DFT results

r2SCAN+rVV10 run on Cs2Dy2S3Se (R-3m, no. 166), (10-14) slab finished: surface energy per unit area = 0.89 J/m^2
DFT (r2SCAN) run on ε-NTa (P-62m, no. 189) finished: calculated density = 14.25 g cm⁻³, energy relative to competing phases = -108 meV atom⁻¹, E_coh per atom = 7.73 eV per atom, Fermi-level density of states = 0.08 per eV per atom; vs expt.: density = 14.36 g/cm³ (hexagonal, theoretical density), cohesive energy = 7.8 eV per atom (hexagonal, atomization enthalpy at 298 K, thermochemical cycle)
DFT (r2SCAN) run on AlMoSi (P3212, no. 153), (11-21) slab finished: surface energy per unit area = 2.12 J/m^2
DFT (r2SCAN) run on Al2Ni8P (I4/mmm, no. 139), (001) slab, spin-paired calculation finished: WF = 5.27 eV
DFT (r2SCAN) run on TbFeB4 (Pbam) finished: calculated density = 7.41 g cm⁻³, energy relative to competing phases = -20 meV atom⁻¹, Fermi-level density of states = 0.22 per eV per atom
r2SCAN, for its lowest face run on BeGe3HfSeZr (P4/nmm, no. 129) finished: surface energy γ = 0.30 J/m^2, electron work function = 4.79 eV
r2SCAN+rVV10 run on CoSn8 (P-62m) finished: elongation of the equilibrium morphology = 1.49, flatness of the Wulff construction = 1, surface area fraction of the dominant form on the equilibrium crystal shape = 47 %, weighted surface energy γ̄ (Wulff shape) = 0.50 J/m^2, nanoparticle formation energy (size 5 nm) = 0.228 eV per atom, Wulff crystal sphericity = 0.93
DFT (r2SCAN) run on BMo (I41/amd, no. 141), (105) slab finished: surface energy per unit area = 3.09 J/m^2